According to rev-vdW-DF2, the surface reaction IrCl₃* + Zn* ⟶ IrCl₂* + ZnCl* on the Ir(111) slab (remark: this method missed its lab check; the saddle is only one stage's, and another may be higher; DFT didn't follow the whole path) has an activation barrier from the separately adsorbed reactants of 0.08 eV.
According to r2SCAN, a freestanding 0.42 nm (110) film of ruthenium aluminide (RuAl) (Pm3̄m) (2 atomic layers) (remark: not checked against measurements) has an excess energy over the bulk crystal (0 K) of 0.994 eV/atom and an excess energy per nominal surface area (0 K) of 2.53 J/m².
At the RPBE//r2SCAN+rVV10 level, the reaction In (adatom) + Al (top layer) → In (top layer) + Al (adatom) (an adatom's exchange into the top layer) on clean AlN(11-20) (1.07 nm² cell) (remark: not checked against measurements) shows an activation barrier (from an intermediate) of 3.27 eV and a reverse barrier (from an intermediate) of 0.25 eV.
According to LDA, monoclinic ZrO₂ (P21/c) (clamped to the polar phase's (111) plane at +2% biaxial strain, in its own lowest orientation) (remark: not checked against measurements) has a shortest edge of the pseudocubic cell of 4.921 Å, a middle edge of the pseudocubic cell of 5.071 Å and a longest edge of the pseudocubic cell of 5.300 Å.
At the ωB97M-V/SMD//B3LYP-D4 level, silicon–oxygen bond hydrolysis by H2O(l) in hydrogen silsesquioxane modeled as the SiH₂(OH)–OSiH₃ cluster (3 further explicit waters, in pure water, associative path) (remark: this method missed its lab check) shows an electronic energy of the reactant complex relative to the separated reactants of -29.0 kJ/mol, an electronic energy of the first transition state relative to the separated reactants (Si-O forms and 2 H transfers) of 38.3 kJ/mol, an electronic energy of the intermediate relative to the separated reactants (adduct) of 23.3 kJ/mol, an electronic energy of the second transition state relative to the separated reactants (Si-O breaks and H transfer) of 24.3 kJ/mol and an electronic energy of the product complex relative to the separated reactants of -25.4 kJ/mol.
According to r2SCAN, an O vacancy (charge +1; the missing O was bonded to 2 Ga and 1 Zn; nearest metals Ga at 1.8 Å, Zn at 2.4 Å, Ga at 3.0 Å, Ga at 3.1 Å and Ga at 3.2 Å) in amorphous Ga-Zn-O with Ga:Zn = 2:1 (remark: not checked against measurements; a learned potential made the glass; this form is never the stable one in HSE06) has a standard deviation of the whole ESR pattern from In, Ga and H hyperfine splittings of 134.1 mT, a standard deviation of the whole ESR pattern from In, Ga and H hyperfine splittings (without the nucleus that adds most) of 3.4 mT and a participation ratio of the spin (as a share of a cell of about 170 atoms) of 0.020.
At the transition-state theory on r2SCAN-D4//PBE0-D3(BJ) with Lindemann falloff level, the gas-phase reaction HCOOH → H2O + CO (remark: the same calculation in ωB97M-V missed its lab check on main-group rates) shows a log10 of the rate constant in s⁻¹ (300 °C, in 100 Pa of N2) of -12.2.
At the ωB97X-D3(BJ) level, gaseous RuH(O)3(BH2O) (remark: a species has a lower, rearranged form) shows a dipole moment of 1.22 D.
At the HSE06 level, an Al atom (bonded to 6 O at 1.85 to 2.10 Å; 6.2 Å into the amorphous Al2O3 from the interface) in a stack of Al2O3 on Si(001) (remark: one small model of the interface) shows an intrinsic-atomic-orbital (IAO) charge of Al (ground state) of 1.29 e.
At the PBEsol (partly with r2SCAN force constants) + T-matrix and Boltzmann transport level, Er on Mg's site in MgO (Fm-3m) (charge +1, no free-carrier scattering, 1e20 defects/cm³, 300 K, relaxation-time approximation) (remark: the same calculation in r2SCAN missed its lab check on dopants that give free carriers; the defect's scattering is probably a little low) shows a phonon frequency (below which 50% of the heat is carried) of 6.7 THz and a phonon mean free path (below which 50% of the heat is carried) of 20 nm.
At the optB86b-vdW level, a 5-layer stack of WS2 in AbA BcB CbC AcA CaC stacking (sites lettered from the bottom, anions in capitals) (remark: not checked against measurements) shows a calculated band gap of 1.09 eV.
At the ωB97M(2)//PBE0-D3(BJ) level, the gas-phase reaction Mo(CO)5(py) → Mo(CO)4(py) + CO (py: pyridine) (remark: this method missed its lab check) shows a bond dissociation enthalpy at 298 K of 153.9 kJ/mol.
According to ωB97X-D3(BJ), the product complex of the gas-phase ligand exchange Pt(CH3)2(cod) + AlCl3 → Pt(CH3)(cod)Cl + Al(CH3)Cl2 (singlet; cod: 1,5-cyclooctadiene) has an entropy at 298 K and 1 bar relative to the separated reactants of -164.3 J/(mol K), a Pt-Cl distance (additional bond between the two reactants) of 3.13 Å, a Pt-Cl Mayer bond order (additional bond between the two reactants) of 0.17 and a total Hirshfeld charge on the first reactant's atoms of 0.27 e.
At the HSE06 on r2SCAN+rVV10 geometries level, Y:ZrO₂ (polar Pca2_1, 12.5% cation substitution, adjacent cation planes ⊥ a filled in sequence, compensating vacancies on 3.12% of O sites) (stress-free, Zr28Y4O62 cell, lowest unconstrained path found for polarization reversal in 32 formula units) (remark: the polar phase is strongly distorted) shows a calculated band gap (at the transition state) of 5.44 eV.
At the r2SCAN level, an O atom (bonded to 2 In and 1 Zn at 1.93 to 2.20 Å) in a-In–Ga–Zn–O with cation ratio In:Ga:Zn = 1:2:1 (defect-free, quenched sample 1) (remark: such values missed their lab check; a learned potential made the glass) shows a quadrupole coupling C_Q of ¹⁷O of 5.60 MHz and a field-gradient asymmetry η of 0.64.
At the r2SCAN+rVV10 level, an unsupported 8-cation-layer Hf₀.₅Zr₀.₅O₂ (101) slab cleaved from the tetragonal P42/nmc phase (indexed on a 3.6 × 3.6 × 5.2 Å cell, Hf and Zr in alternate planes, in-plane lattice relaxed, with areas as cut, bare) (remark: not checked against measurements) shows an effective coordination number in cation layer 1 (counted from the face with the higher vacuum level) of 6.5, an effective coordination number in cation layer 2 (counted from the face with the higher vacuum level) of 7.1, an effective coordination number in cation layer 3 (counted from the face with the higher vacuum level) of 6.8, an effective coordination number in cation layer 4 (counted from the face with the higher vacuum level) of 6.7, an effective coordination number in cation layer 5 (counted from the face with the higher vacuum level) of 6.7 and an effective coordination number in cation layer 6 (counted from the face with the higher vacuum level) of 6.8.
According to r2SCAN ΔSCF on r2SCAN+rVV10 geometries, an O atom (in C3H9HfNO; bonded to H and Hf) of the adsorbed product of the step (O)2Hf(NEtMe)2* + H2O → (O)2Hf(NEtMe)(OH)* + HNEtMe (earlier: Hf(NEtMe)4 binds at O-H and loses NEtMe as HNEtMe, then the grafted group loses NEtMe as HNEtMe to another O-H) on OH-terminated amorphous SiO₂ (4.1 OH nm⁻²) (coverage 0.69 per nm²) (remark: not checked against measurements; one small patch, and a learned potential made the glass; the surface is metastable, as it has a lower form; the product may have lower forms) has a core-level O 1s binding-energy shift (relative to O bonded to 2 H in gaseous H2O) of -2.53 eV, an initial-state part of the O 1s shift (relative to O bonded to 2 H in gaseous H2O) of 0.00 eV and a final-state (screening) part of the O 1s shift (relative to O bonded to 2 H in gaseous H2O) of -2.53 eV.
According to r2SCAN+rVV10, SiMe3(OEt) adsorbed on bare Ru(0001) (coverage 0.99 per nm², intact) (remark: at best metastable, as a reacted form is lower in r2SCAN+rVV10) has a deformation energy of the surface of 0.07 eV, a deformation energy of the adsorbate of 0.15 eV, an interaction energy of the deformed adsorbate and surface of -1.35 eV and a nonlocal dispersion term of the adsorption energy of -0.71 eV.
According to rev-vdW-DF2, the band of the symmetric C-H stretch of CH2 bonded to two C (mixed with the symmetric C-H stretch of CH2 bonded to C and Si; one mode per cell) at the reacting site after the step Si-H* + Si(nPr)Cl3 → Si-Si(nPr)Cl2* + HCl on Si(100)-(2×1), with one H on each dimer atom (1.2 nm² cell) (remark: the product may have lower forms) has a harmonic wavenumber of 2905 cm-1.
According to CCSD(T)//PBE0-D3(BJ), the gas-phase reaction Rh(Me-amd)(CO)2 + H2 → RhH(CO)2 + HMe-amd (Me-amd: N,N'-dimethylacetamidinato) (remark: not checked against measurements) has a reaction enthalpy at 298 K of 138.0 kJ/mol.
According to PBE0-D3(BJ)//ωB97X-D3(BJ), dissociative electron attachment to gas-phase SiCl₂(NH₂) producing SiCl₂⁻ and NH₂ (remark: not checked against measurements) has a thermochemical threshold energy at 0 K of 1.53 eV.
At the r2SCAN level, an O atom (bonded to 2 In and 2 Ga; 2.84 Å from the defect) at an O vacancy holding one H (charge +1; as H on metal; the missing O was bonded to 2 In and 2 Ga; nearest metals Ga at 1.8 Å, Ga at 2.0 Å, In at 2.3 Å, In at 2.4 Å and Ga at 3.4 Å) in a-In–Ga–Zn–O with cation ratio In:Ga:Zn = 4:1:1 (remark: such values missed their lab check; a learned potential made the glass) shows a quadrupole coupling C_Q of ¹⁷O of -2.40 MHz and a field-gradient asymmetry η of 0.59.
According to r2SCAN, interstitial B at the Σ5 (310)[001] symmetric tilt grain boundary in bcc Mo (one B atom per 0.31 nm² of boundary, pulled along its normal at 0 K with the lateral lattice held, 52-site bicrystal 5.2 Å across at its narrowest with boundaries 13 Å apart, strain counted from the clean bicrystal's length, tension positive) has a normal stress (at 0% strain) of -4.2 GPa, a normal stress (at 3% strain) of 8.4 GPa, a normal stress (at 6% strain) of 18.6 GPa, a normal stress (at 9% strain) of 26.3 GPa, a normal stress (at 12% strain) of 29.3 GPa and a normal stress (at 15% strain) of 31.4 GPa.
At the r2SCAN level, the Tiᵢ defect in monoclinic hafnium oxide (P2₁/c) (net spin 0 μB at charge +2 and 1 μB at charge +1) (remark: the spin is unsure; a lower electronic state was found; the host also self-traps holes; such energies were too low in their lab check) shows a vertical emission energy if radiative (hole capture at charge +1) of 2.49 eV and a vertical photoionization energy (hole release from charge +2) of 4.10 eV.
At the LAK on r2SCAN geometries level, an O atom (bonded to 1 In and 2 Ga; 3.91 Å from the defect) at an O vacancy holding two H (charge 0; as two H on metals; the missing O was bonded to 2 In, 1 Ga and 1 Zn; nearest metals Ga at 1.8 Å, In at 2.2 Å, In at 2.3 Å, Zn at 2.3 Å and In at 3.6 Å) in amorphous InGaZnO4 (cooled at 270 K/ps) (remark: such values missed their lab check; a learned potential made the glass) shows a quadrupole coupling C_Q of ¹⁷O of 5.82 MHz.
At the r2SCAN level, the (Sc_Al + Hᵢ) complex in wurtzite aluminum nitride (P6₃mc) (charge +1, Cs symmetry, local vibrational mode: the 2nd highest of 3, a bend or wag of H across its bond to N) shows a share of the mode's kinetic energy (on the defect's H) of 0.88 and an angle of the motion from the c axis (for the defect's H) of 19 degrees.
At the transition-state theory on r2SCAN+rVV10 level, the reaction O-H* + RuO4 → O-RuO3(OH)* on amorphous Si₂N₂O (1.7 NH₂/nm², 3.4 OH/nm², 3.4 NH/nm²) (1.18 nm² cell, gas at 10 Pa) (remark: this method missed its lab check on sticking probabilities; its edge-sharing tetrahedra may be unusually reactive; one patch of a glass that a learned potential made; the slab has a lower form) shows a log10 of the reverse rate constant in s⁻¹ (250 °C) of 10.7.
At the ωB97X-D3(BJ) level, gaseous CoO(OH)⁻ (quartet, anion of: hydroxooxocobalt) shows a Hirshfeld charge on the Co atom of 0.02 e, a Hirshfeld charge on the lone O on the central Co of -0.61 e, a Hirshfeld charge on the hydroxo ligand of -0.40 e, a Hirshfeld spin population on the Co atom of 2.43, a Hirshfeld spin population on the lone O on the central Co of 0.50 and a Hirshfeld spin population on the hydroxo ligand of 0.07.
According to r2SCAN+rVV10, monoclinic (P21/c) Hf₀.₅Zr₀.₅O₂ with Gd on 6.25% and Ti on 3.12% of cation sites and compensating vacancies on 1.56% of O sites (stress-free, one quasi-random Zr15Hf14Gd2TiO63 cell) has a monoclinic angle of 99.1 degrees and a volume per cation site of 35.00 Å³.
At the ωB97M(2)//PBE0-D3(BJ) level, the gas-phase reaction Hf(NEt2)4 + H2O → Hf(NEt2)3(OH) + HNEt2 (remark: not checked against measurements) shows a reaction enthalpy at 298 K of -62.5 kJ/mol.
At the HSE06 level, the (As_N + Va_N) complex in hexagonal gallium nitride (in its lowest form at each charge) (remark: its two charges lie on unlike sites or axes; not checked against measurements) shows a transition level above valence band (+1/0) of 2.72 eV, a pressure coefficient of the transition level's height above the valence band (+1/0) of -9 meV/GPa and a pressure coefficient of the transition level's depth below the conduction band (+1/0) of 47 meV/GPa.
At the r2SCAN level, a Ga atom (bonded to 4 O; 3.79 Å from the defect) at an O vacancy holding one H (charge -1; as H on metal; the missing O was bonded to 3 Ga; nearest metals Ga at 1.8 Å, Ga at 1.9 Å, Ga at 2.4 Å, Ga at 3.3 Å and Ga at 3.6 Å) in non-crystalline Ga₂O₃ (remark: not checked against measurements; a learned potential made the glass; metals trap two of the electrons, and in HSE06 such forms are almost never as stable as charge +1; without the cell's charged background, about 0.2 eV higher per unit of positive charge; with the core hole its sign may differ) shows an initial-state Ga 1s binding-energy shift (relative to its element's mean in the defect-free film) of 0.34 eV and an initial-state Ga 1s binding-energy shift (relative to the same atom without the defect) of 0.15 eV.